DFT results

Crystal & System & Functional & Remark & Change in the average O 1s − Ga 2p binding energy difference relative to crystalline β-Ga$_{2}$O$_{3}$ [eV] & Offset of the average oxygen 1s minus zinc 2p binding-energy difference from the crystalline ZnO value [eV] \\
\hline
amorphous Ga-Zn oxide (Ga:Zn = 2:1) & defect-free, quenched sample 7 & LAK ΔSCF on r²SCAN geometries & such values missed their lab check; a learned potential made the glass & -0.01 & 0.14 \\